DFT results

Crystal	Symmetry	Functional	Result
PuK₂RbO₅	Immm, orthorhombic	r²SCAN+U	Pu 5f PDOS per atom integrated over occupied states 4.8; DOS-weighted average of E − E_VBM over occupied Pu 5f states -1.76 eV; O 2p PDOS per atom integrated over occupied states 4.6; DOS-weighted average of E − E_VBM over occupied O 2p states -1.88 eV
GaFeNi₂	P4/mmm, tetragonal	r²SCAN	Ni 3d PDOS per atom integrated over occupied states 8.8; centre of gravity of the occupied Ni 3d states with respect to the Fermi energy -2.51 eV; Fe 3d PDOS per atom integrated over occupied states 6.6; centre of gravity of the occupied Fe 3d states with respect to the Fermi energy -3.39 eV; Ga 4s PDOS per atom integrated over occupied states 1.3; centre of gravity of the occupied Ga 4s states with respect to the Fermi energy -7.62 eV
C₈H₁₅N₃O₃S	P1̄, triclinic	r²SCAN+rVV10	N 2p PDOS per atom integrated over occupied states 3.1; DOS-weighted average of E − E_VBM over occupied N 2p states -6.91 eV; S 3p PDOS per atom integrated over occupied states 3.8; DOS-weighted average of E − E_VBM over occupied S 3p states -3.90 eV
Ga₅PtPdSr	Imm2, orthorhombic	r²SCAN	Ga 4p PDOS per atom integrated over occupied states 2.2; centre of gravity of the occupied Ga 4p states with respect to the Fermi energy -3.58 eV
Sn₄SbTe₂S	P2/m, monoclinic	r²SCAN+rVV10	Sn 5s PDOS per atom integrated over occupied states 1.8; centre of gravity of the occupied Sn 5s states with respect to the Fermi energy -6.33 eV; Sn 5p PDOS per atom integrated over occupied states 2.0; Sb 5s PDOS per atom integrated over occupied states 1.6; centre of gravity of the occupied Sb 5s states with respect to the Fermi energy -9.33 eV; Sb 5p PDOS per atom integrated over occupied states 3.5
FeTaMoO6	P42nm	r²SCAN+U	O 2p PDOS per atom integrated over occupied states 4.9; DOS-weighted average of E − E_VBM over occupied O 2p states -4.23 eV
MnAu5Bi	P4/mmm	r²SCAN	Mn 3d PDOS per atom integrated over occupied states 5.4; centre of gravity of the occupied Mn 3d states with respect to the Fermi energy -3.74 eV; Au 5d PDOS per atom integrated over occupied states 9.7; centre of gravity of the occupied Au 5d states with respect to the Fermi energy -4.66 eV; Bi 6s PDOS per atom integrated over occupied states 2.0; centre of gravity of the occupied Bi 6s states with respect to the Fermi energy -11.01 eV
Cu₃PtCa₂Ge₄	P4̄m2, tetragonal	r²SCAN	Pt 5d PDOS per atom integrated over occupied states 9.1; centre of gravity of the occupied Pt 5d states with respect to the Fermi energy -3.88 eV; Cu 3d PDOS per atom integrated over occupied states 9.7; centre of gravity of the occupied Cu 3d states with respect to the Fermi energy -3.54 eV; Ge 4s PDOS per atom integrated over occupied states 1.6; centre of gravity of the occupied Ge 4s states with respect to the Fermi energy -8.79 eV
Ba3TaNb4O15	P4/mbm	r²SCAN	Ba 5p PDOS per atom integrated over occupied states 5.9; centre of gravity of the occupied Ba 5p states with respect to the Fermi energy -13.54 eV; Ta 5d PDOS per atom integrated over occupied states 2.3; centre of gravity of the occupied Ta 5d states with respect to the Fermi energy -6.57 eV; Nb 4d PDOS per atom integrated over occupied states 2.6; centre of gravity of the occupied Nb 4d states with respect to the Fermi energy -6.28 eV
ZrTaRu2	Fm-3m	r²SCAN	Zr 4d PDOS per atom integrated over occupied states 2.9; centre of gravity of the occupied Zr 4d states with respect to the Fermi energy -3.57 eV; Ta 5d PDOS per atom integrated over occupied states 3.7; centre of gravity of the occupied Ta 5d states with respect to the Fermi energy -3.54 eV; Ru 4d PDOS per atom integrated over occupied states 7.3; centre of gravity of the occupied Ru 4d states with respect to the Fermi energy -3.47 eV
Sn₄CuCo	P4/mmm, tetragonal	r²SCAN	Sn 5p PDOS per atom integrated over occupied states 2.7; centre of gravity of the occupied Sn 5p states with respect to the Fermi energy -3.78 eV
C7H7N3O2S	P-1	r²SCAN+rVV10	N 2p PDOS per atom integrated over occupied states 3.2; DOS-weighted average of E − E_VBM over occupied N 2p states -6.40 eV; S 3p PDOS per atom integrated over occupied states 4.4; DOS-weighted average of E − E_VBM over occupied S 3p states -1.08 eV
BiMoO4Cl	C2/m	r²SCAN	O 2p PDOS per atom integrated over occupied states 4.8; DOS-weighted average of E − E_VBM over occupied O 2p states -2.33 eV; Cl 3p PDOS per atom integrated over occupied states 5.5; DOS-weighted average of E − E_VBM over occupied Cl 3p states -0.99 eV
Rb3Ba2NpS6	C2/m	r²SCAN+rVV10	Rb 4p PDOS per atom integrated over occupied states 6.0; DOS-weighted average of E − E_VBM over occupied Rb 4p states -10.54 eV; Ba 5p PDOS per atom integrated over occupied states 6.0; DOS-weighted average of E − E_VBM over occupied Ba 5p states -12.06 eV; Np 6d PDOS per atom integrated over occupied states 2.6; Np 5f PDOS per atom integrated over occupied states 3.8
Ag₂Sr₃Ge₃	Cmcm, orthorhombic	r²SCAN	Ag 4d PDOS per atom integrated over occupied states 9.8; centre of gravity of the occupied Ag 4d states with respect to the Fermi energy -4.97 eV; Ge 4s PDOS per atom integrated over occupied states 1.6; centre of gravity of the occupied Ge 4s states with respect to the Fermi energy -8.09 eV; Ge 4p PDOS per atom integrated over occupied states 3.7; centre of gravity of the occupied Ge 4p states with respect to the Fermi energy -1.79 eV
FrBrF₄	Immm, orthorhombic	r²SCAN	Br 4p PDOS per atom integrated over occupied states 3.3; DOS-weighted average of E − E_VBM over occupied Br 4p states -4.07 eV; F 2p PDOS per atom integrated over occupied states 5.5; DOS-weighted average of E − E_VBM over occupied F 2p states -3.02 eV
AuPdTiHf	P4mm, tetragonal	r²SCAN	Au 5d PDOS per atom integrated over occupied states 9.6; centre of gravity of the occupied Au 5d states with respect to the Fermi energy -5.14 eV
Rh6ZnIn5	Cmmm	r²SCAN	Rh 4d PDOS per atom integrated over occupied states 8.5; centre of gravity of the occupied Rh 4d states with respect to the Fermi energy -2.55 eV; Zn 3d PDOS per atom integrated over occupied states 10; centre of gravity of the occupied Zn 3d states with respect to the Fermi energy -7.32 eV; In 5s PDOS per atom integrated over occupied states 1.0; centre of gravity of the occupied In 5s states with respect to the Fermi energy -7.03 eV
Cr₂PdRbO₈	P3̄, trigonal	r²SCAN	Rb 4p PDOS per atom integrated over occupied states 6.0; DOS-weighted average of E − E_VBM over occupied Rb 4p states -9.16 eV; Pd 4d PDOS per atom integrated over occupied states 8.0; DOS-weighted average of E − E_VBM over occupied Pd 4d states -3.65 eV; Cr 3d PDOS per atom integrated over occupied states 3.9; DOS-weighted average of E − E_VBM over occupied Cr 3d states -4.69 eV
ordered La₂SbTe₀.₅S₀.₅	Imma, orthorhombic	r²SCAN+rVV10	La 5d PDOS per atom integrated over occupied states 2.1; La 4f PDOS per atom integrated over occupied states 0.2; centre of gravity of the occupied La 4f states with respect to the Fermi energy -2.03 eV; Sb 5s PDOS per atom integrated over occupied states 1.5; centre of gravity of the occupied Sb 5s states with respect to the Fermi energy -9.18 eV; Sb 5p PDOS per atom integrated over occupied states 3.7
NpLaSr₂O₆	P2₁/c, monoclinic	r²SCAN+U	La 5d PDOS per atom integrated over occupied states 1.2; DOS-weighted average of E − E_VBM over occupied La 5d states -3.41 eV; La 4f PDOS per atom integrated over occupied states 0.3; DOS-weighted average of E − E_VBM over occupied La 4f states -2.44 eV; Np 6d PDOS per atom integrated over occupied states 1.6; DOS-weighted average of E − E_VBM over occupied Np 6d states -3.85 eV
In	R3̄m, rhombohedral	r²SCAN	In 5s PDOS per atom integrated over occupied states 1.3; centre of gravity of the occupied In 5s states with respect to the Fermi energy -4.45 eV; In 5p PDOS per atom integrated over occupied states 1.7; centre of gravity of the occupied In 5p states with respect to the Fermi energy -3.63 eV
(C₄H₈O₂S₂)(C₄H₆O₄)	P1̄, triclinic	r²SCAN+rVV10	C 2p PDOS per atom integrated over occupied states 2.8; DOS-weighted average of E − E_VBM over occupied C 2p states -4.98 eV; H 1s PDOS per atom integrated over occupied states 0.6; DOS-weighted average of E − E_VBM over occupied H 1s states -5.33 eV; O 2p PDOS per atom integrated over occupied states 4.7; DOS-weighted average of E − E_VBM over occupied O 2p states -3.27 eV
LiCuVO4	Imma	r²SCAN+U	Cu 3d PDOS per atom integrated over occupied states 9.2; DOS-weighted average of E − E_VBM over occupied Cu 3d states -3.46 eV; V 3d PDOS per atom integrated over occupied states 2.9; DOS-weighted average of E − E_VBM over occupied V 3d states -3.62 eV; O 2p PDOS per atom integrated over occupied states 4.9; DOS-weighted average of E − E_VBM over occupied O 2p states -2.89 eV